Computed values

r2SCAN meta-GGA gives the Ti_W defect (site 1 of 2) in trigonal Ta3W2Mo2P7 [P3m1] (on 1 of 6 sublattice sites) a substitution energy of -1.85 eV.

HSE06 hybrid DFT gives monoclinic AuAsTe (100) [C2/m] (thickness t = 17.7 Å) a calculated band gap of 0.00 eV.

PET-OMat-S (machine-learned potential) gives cubic MnFeAs (110) [F-43m] (thickness t = 7.7 Å) a surface energy of 1.50 J/m2.

r2SCAN meta-GGA gives InGa2P3 [P2] a calculated widest gap near the Fermi level of 1.585 eV and a calculated gap between filled and empty levels of 1.585 eV.

vdW-DF3-opt1 gives orthorhombic Sc2Cu2Sn (110) [Cmmm] (thickness t = 15.8 Å) a density of states within about 0.2 eV of the Fermi level of 0.808 states/eV per atom.

HSE06 hybrid DFT gives orthorhombic HfPTe (100) [Immm] (thickness t = 10.8 Å) a calculated band gap of 0.30 eV.

DFT (PBEsol) gives rhombohedral PdNiF6 (10-10) [R-3] (thickness t = 4.3 Å) a magnetic moment of 0.42 μB/atom.

HSE06 hybrid DFT predicts that the La_Y defect in trigonal Y3Ni2AuIn3 [P31m] (on 1 of 9 sublattice sites) has a substitution energy of 0.14 eV.

mBEEF gives triclinic HfSeTe [P1] a density of states within about 0.4 eV of the Fermi level of 0.147 states/eV per atom.

DFT-LDA gives the Re_Ru defect in orthorhombic RuGa2 [Fddd] (on 1 of 16 sublattice sites) a calculated gap between filled and empty levels of 0.000 eV.

MACE-MPA-0 (machine-learned potential) gives monoclinic HfNb2MoC4 (010) [C2/m] (thickness t = 7.9 Å) a surface energy of 2.53 J/m2.

DFT (PBEsol) predicts that orthorhombic ZrTi2Ir [Ama2] has a density of states within about 0.4 eV of the Fermi level of 1.295 states/eV per atom and a highest zone-centre vibration of the computed cell of 296.0 cm⁻¹.